| Compound | Space group | Theory | B_0 [GPa] |
|---|---|---|---|
| Zr8C4O3 | R-3m | DFT (LDA) | 214 |
| Ga5ZnSc2 | Pbam | DFT-r2SCAN | 89 |
| MgCa5 | P-62m | DFT-r2SCAN | 19 |
| Ho2TeS2 | Immm | DFT-r2SCAN | 53 |
| Pd2YSi | Pnma | DFT-r2SCAN | 136 |
| Ca7MgNb8F48 | P-1 | DFT-r2SCAN | 6 |
| Cu3PdMg2 | R-3m | DFT-r2SCAN | 111 |
| Pb3FeSn12Te16 | R3m | r2SCAN+rVV10 | 37 |